Simulation summary

| Compound | Space group | Case | Functional | Result |
|---|---|---|---|---|
| CuPt-ordered InGaSb2 | - | -1% [11-20] uniaxial strain | PET-OMat-S (machine-learned potential) | min. optical phonon freq. at Γ (imag. as negative) 30.81 cm⁻¹ |
| Co2NiSi6 | I4/mmm | -1% [110] uniaxial strain | PET-OMAD-S (machine-learned potential) | strain energy 0.635 meV per atom; σ_uniaxial (tensile > 0) -1.670 GPa |